Computed values

## the reaction O2* → 2 O* on Ru(0001) precovered with 5.9 CH3 per nm², 1.02 nm² cell
harmonic transition-state theory on optB88-vdW//rev-vdW-DF2 results
remark: the same calculation in rev-vdW-DF2 missed its lab check on clean surfaces' barriers
log10 of the reverse rate constant in s⁻¹ at 300 °C, per site at unit coverages: -16.0

## the reaction SiH4* → SiH3* + H* on Mo(321) precovered with 6.3 I per nm², 1.11 nm² cell
harmonic transition-state theory on optB88-vdW//rev-vdW-DF2 results
remark: the same calculation in rev-vdW-DF2 missed its lab check on clean surfaces' barriers
log10 of the reverse rate constant in s⁻¹ at 300 °C, per site at unit coverages: 4.9
log₁₀ of the reaction probability per gas-surface collision at 300 °C, without blocking by the layer: 0.0

## H2O2(ads) → OOH(ads) + H(ads) on Me-amd-precovered (2.5 nm⁻²) Ir(111), 1.61 nm² cell, Me-amd: N,N'-dimethylacetamidinate
harmonic transition-state theory on optB88-vdW//rev-vdW-DF2 results
remark: the same calculation in rev-vdW-DF2 missed its lab check on clean surfaces' barriers; an adsorbed state may be short-lived
log10 of the reverse rate constant in s⁻¹ at 300 °C, per site at unit coverages: 8.3

## HCO* → CO* + H* on θ-CuAl2(101) (Al/Cu-terminated)
harmonic transition-state theory on RPBE//rev-vdW-DF2 results
log10 of the reverse rate constant in s⁻¹ at 300 °C, per site at unit coverages: 10.1

## decomposition of chemisorbed or physisorbed SiH2F2 to surface-bound SiH2F and F on Co/Si-terminated CoSi2(110)
harmonic transition-state theory on r2SCAN+rVV10//rev-vdW-DF2 results
remark: the same calculation in rev-vdW-DF2 missed its lab check on barriers; a lower path, on which other bonds change too, may exist; it probably has a faster way to split; a reactant or product has no intact minimum
log10 of the reverse rate constant in s⁻¹ at 300 °C, per site at unit coverages: -1.1

## N2H4* + F* → NH2NH* + HF* on Rh(111) (9.9 F/nm² precoverage), supercell area of 1.01 nm²
harmonic transition-state theory on RPBE//rev-vdW-DF2 results
remark: an adsorbed state may be short-lived
log10 of the reverse rate constant in s⁻¹ at 300 °C, per site at unit coverages: 7.5